DFT results

| crystal | system | functional | remark | result |
|---|---|---|---|---|
| Sn substituting for Al at the Σ5 (310)[001] symmetric tilt grain boundary in RuAl with the CsCl structure | one solute atom per 0.84 nm² | r2SCAN | not checked against measurements | ΔW_sep per solute atom (Rice-Wang), as-cleaved solute site, negative for embrittlement -0.85 eV; solute-induced change in work of separation, without solute migration to a more stable surface site -0.16 J m⁻²; as-cleaved fracture-surface segregation energy relative to substitutional solute in bulk RuAl (negative = attractive) -0.90 eV |
| Zn-doped Σ19 (116)[11̄0] symmetric tilt grain boundary in bcc Mo | one solute atom per 0.61 nm² | RPBE | only its sign in r2SCAN was checked against measurements | ΔW_sep per solute atom (Rice-Wang), as-cleaved solute site, negative for embrittlement -0.88 eV |